DFT results

GaVI2Cl (Cmcm) was studied in r2SCAN+rVV10, without spin-orbit coupling, averaged at 300 K, over all directions, where its average hole effective mass equals 1.51 m0.
Within r2SCAN, averaged at 300 K, over all directions, ZnSiTeO6 (P42nm, #102) is found to have an average hole effective mass of 1.72 m0.
ZnBe4S5 (P21) was studied in r2SCAN, averaged at 300 K, over all directions, where its average hole effective mass equals 1.04 m0.
Within r2SCAN, averaged at 300 K, over all directions, LiCuBeAl2S5 (P21) is found to have an average hole effective mass of 2.67 m0.
Within r2SCAN, without spin-orbit coupling, averaged at 300 K, over all directions, ZnAl2As2Te (Cmc21, #36) is found to have an average hole effective mass of 0.65 m0.
Ga3Al2O6(AsO4) (C2/m, #12) was studied in r2SCAN+rVV10, averaged at 300 K, where its average hole effective mass equals 5.53 m0.
ZnBe4Se4S (P21, #4) was studied in r2SCAN+rVV10, without spin-orbit coupling, averaged at 300 K, over all directions, where its average hole effective mass equals 0.98 m0.
BeSiN2 (beryllium silicon nitride) (Pna21, #33) was studied in r2SCAN, averaged at 300 K, over all directions, where its average hole effective mass equals 1.58 m0.
Within r2SCAN, averaged at 300 K, over all directions, ilmenite-type magnesium metagermanate is found to have an average hole effective mass of 3.39 m0.
GdCu18In9Ga8O36 (P-3m1) was studied in r2SCAN, without spin-orbit coupling, averaged at 300 K, over all directions, where its average hole effective mass equals 4.87 m0.
Within r2SCAN+rVV10, averaged at 300 K, cubic Sc2O3 (Ia-3) is found to have an average hole effective mass of 3.54 m0.
LiCuAlBS4 (Pc) was studied in r2SCAN, averaged at 300 K, over all directions, where its average hole effective mass equals 2.49 m0.